| Compound | Space group | System | Functional | Remark | Result |
|---|---|---|---|---|---|
| TaNb2W4Mo | Pmmm | neutral W-on-Mo antisite, 32-atom cell, from the pure elements | HSE06 hybrid DFT | doubtful: it includes the strain energy of another functional's geometry | defect formation energy 0.13 eV |
| MnFeCo3PtNi2 | #10 | - | r2SCAN meta-GGA | - | average distance between Fe and its 12 nearest neighbours 2.551 Å; average distance between Mn and its 12 nearest neighbours 2.586 Å |
| Zr2AgAl2 | P4/mbm | neutral Ag-on-Zr antisite, 40-atom cell, from the pure elements | DFT (PBEsol) | - | defect formation energy 1.56 eV |
| NbVB | #139 | neutral nitrogen interstitial (N_i), 30-atom supercell, elemental reference states | HSE06 hybrid DFT | doubtful: it includes the strain energy of another functional's geometry | defect formation energy 0.63 eV |